PdSn4 (Ccce) | r2SCAN | one-dimensional r.m.s. amplitude of vibration of palladium atoms at 0 K 0.040 Å | one-dimensional r.m.s. amplitude of vibration of tin atoms at 0 K 0.043 Å